Mg2HfPt9 (space group P4/mmm) was studied in r²SCAN, where its absorptive part ε_2 of the interband dielectric function averaged from 800 to 2500 nm equals 30.
Within r²SCAN+rVV10, BaRu2Sb2 (space group I4/mmm) is found to have an absorptive part ε_2 of the interband dielectric function averaged from 800 to 2500 nm of 19.
TbS (space group Fm-3m) was studied in r²SCAN, where its absorptive part ε_2 of the interband dielectric function averaged from 800 to 2500 nm equals 1.7.
Within r²SCAN, intermetallic Ti3Zn5 (space group I4/mmm) is found to have an absorptive part ε_2 of the interband dielectric function averaged from 800 to 2500 nm of 32.
Within r²SCAN, intermetallic Ca2Au15Bi2 (space group R-3m) is found to have an absorptive part ε_2 of the interband dielectric function averaged from 800 to 2500 nm of 51.
Within r²SCAN, intermetallic Ti4Co5In (space group P4/mmm) is found to have an absorptive part ε_2 of the interband dielectric function averaged from 800 to 2500 nm of 20.
palladium tin sulfide (PdSn4S3) (space group Pm) was studied in r²SCAN+rVV10, where its absorptive part ε_2 of the interband dielectric function averaged from 800 to 2500 nm equals 11.
Ge4Ni4Sc5Si2 (space group Immm) was studied in r²SCAN, where its absorptive part ε_2 of the interband dielectric function averaged from 800 to 2500 nm equals 26.
SrNi4In6 (space group I-42m) was studied in r²SCAN, where its absorptive part ε_2 of the interband dielectric function averaged from 800 to 2500 nm equals 29.
silver mercury fluoride (AgHg6F12) (space group R-3) was studied in r²SCAN, where its absorptive part ε_2 of the interband dielectric function averaged from 800 to 2500 nm equals 1.2.
Within r²SCAN, Mg3Rh2Sn2 (space group R-3m) is found to have an absorptive part ε_2 of the interband dielectric function averaged from 800 to 2500 nm of 16.
Within r²SCAN, intermetallic YPdCu (space group P-6m2) is found to have an absorptive part ε_2 of the interband dielectric function averaged from 800 to 2500 nm of 30.
Within r²SCAN, yttrium nickel aluminum germanide (YNiAl4Ge2) (space group R-3m) is found to have an absorptive part ε_2 of the interband dielectric function averaged from 800 to 2500 nm of 19.
CaLaNi6Pt2B2 (space group P6/mmm) was studied in r²SCAN, where its absorptive part ε_2 of the interband dielectric function averaged from 800 to 2500 nm equals 38.
intermetallic LaMg2Ni3 (space group P6/mmm) was studied in r²SCAN, where its absorptive part ε_2 of the interband dielectric function averaged from 800 to 2500 nm equals 19.
Within r²SCAN, SrCuAuSn2 (space group I-4m2) is found to have an absorptive part ε_2 of the interband dielectric function averaged from 800 to 2500 nm of 13.
Within r²SCAN+rVV10, MnSTe (space group P3m1) is found to have an absorptive part ε_2 of the interband dielectric function averaged from 800 to 2500 nm of 16.
Within r²SCAN, intermetallic Nb2WCr (space group P4/mmm) is found to have an absorptive part ε_2 of the interband dielectric function averaged from 800 to 2500 nm of 40.
Within r²SCAN, intermetallic Ba2PdAgAl6 (space group R-3m) is found to have an absorptive part ε_2 of the interband dielectric function averaged from 800 to 2500 nm of 31.
Within r²SCAN, zirconium rhodium silicide (Zr3Rh7Si4) (space group C2/m) is found to have an absorptive part ε_2 of the interband dielectric function averaged from 800 to 2500 nm of 37.
Within r²SCAN, zirconium cobalt silicide (ZrCo4Si2) (space group P4_2/mnm) is found to have an absorptive part ε_2 of the interband dielectric function averaged from 800 to 2500 nm of 40.
Within r²SCAN, rhodium aluminum silicide (Rh2Al8Si) (space group C2/m) is found to have an absorptive part ε_2 of the interband dielectric function averaged from 800 to 2500 nm of 30.
Within r²SCAN, intermetallic Sr2GaSn (space group P2_1/m) is found to have an absorptive part ε_2 of the interband dielectric function averaged from 800 to 2500 nm of 9.0.
Within r²SCAN, hafnium gallium nitride (Hf4GaN2) (space group Cmcm) is found to have an absorptive part ε_2 of the interband dielectric function averaged from 800 to 2500 nm of 29.
Within r²SCAN, intermetallic Ti2RhGa2 (space group P4/mbm) is found to have an absorptive part ε_2 of the interband dielectric function averaged from 800 to 2500 nm of 32.
Within r²SCAN, Ta3Si (space group Pnma) is found to have an absorptive part ε_2 of the interband dielectric function averaged from 800 to 2500 nm of 45.
Cu3Si (space group I4/mmm) was studied in r²SCAN, where its absorptive part ε_2 of the interband dielectric function averaged from 800 to 2500 nm equals 19.
intermetallic Zr2Cu3Zn (space group P6_3/mmc) was studied in r²SCAN, where its absorptive part ε_2 of the interband dielectric function averaged from 800 to 2500 nm equals 49.
barium palladium germanide (BaPd4Ge) (space group C2/m) was studied in r²SCAN, where its absorptive part ε_2 of the interband dielectric function averaged from 800 to 2500 nm equals 32.
Within r²SCAN+rVV10, NbRhTe5 (space group Cmcm) is found to have an absorptive part ε_2 of the interband dielectric function averaged from 800 to 2500 nm of 20.
Within r²SCAN, intermetallic Sc3PdPt2 (space group P-3m1) is found to have an absorptive part ε_2 of the interband dielectric function averaged from 800 to 2500 nm of 20.
intermetallic Sr2IrZn (space group R3m) was studied in r²SCAN+rVV10, where its absorptive part ε_2 of the interband dielectric function averaged from 800 to 2500 nm equals 20.